First-principles data

At the HSE06 level, Zn₂Ga₂O₅ (space group R3m) ((101̄0)-plane biaxial strain: -1.5%) shows an out-of-plane strain normal to (101̄0) of 1.767 %.